rev-vdW-DF2 gives breakdown of CHNH<sub>2</sub> already adsorbed on ruthenium (10-15) into NH<sub>2</sub>* and CH* (remark: not checked against measurements) a reaction energy (each species adsorbed separately) of -1.20 eV.
r2SCAN+rVV10//rev-vdW-DF2 gives CH* → C* + H* on O-precovered Mo(110) (10.7 O atoms/nm²) (slab area 1.12 × 10⁻¹⁴ cm² per cell) (remark: not checked against measurements; the layer rearranges into a lower form than its reference; the layer has a lower arrangement that the search missed) a reaction energy (each species adsorbed separately) of -0.14 eV.
r2SCAN+rVV10//rev-vdW-DF2 predicts that the reaction WO2Cl2* + B* → WO2Cl* + BCl* on W(110) (remark: this method puts whole depositions too far uphill; a pose with a barely broken bond is lower) has a reaction energy (each species adsorbed separately) of -0.01 eV.
RPBE//r2SCAN+rVV10 gives the etch step *Rh + *F → RhF(g) (the Rh is an adatom, and takes F from the terrace) on Rh(111) with 1.0 F per nm² on its terrace (0.99 nm² cell) (remark: not checked against measurements; its electronic state is in doubt; r2SCAN+rVV10's magnetism here may be an artefact; the open-shell product is less sure) a reaction energy (to the separated products) of 2.67 eV, a desorption energy of the gaseous product of 2.84 eV and a desorption energy of the gaseous product (from its lowest adsorbed form found) of 3.48 eV.
HSE06-D3(BJ)//r2SCAN+rVV10 gives the reaction C2H5O* + H2O → EtOH + OH* at a full inhibitor layer of ethanol (bound by EtOH + OH* → C2H5O* + H2O; 3.4 per nm²) on a-SiO<sub>2</sub> (4.1 OH/nm²) (1.45 nm² of surface per supercell) (remark: r2SCAN+rVV10 missed its lab check on layers' densities and losses; one patch of a glass that a learned potential made; the slab has a lower form) a reaction energy (from the separated reactants to the adsorbed products) of -0.42 eV, a reaction energy (from the separated reactants to the separated products) of 0.16 eV and a desorption energy of the gaseous product of 0.58 eV.
r2SCAN+rVV10//rev-vdW-DF2 predicts that the reaction Ir(hfac)* → Ir(CF3C(O)CC(CF3)O)* + H* on Ir(111) (hfac: hexafluoroacetylacetonate) (remark: this method puts whole depositions too far uphill) has a reaction energy (each species adsorbed separately) of -0.38 eV.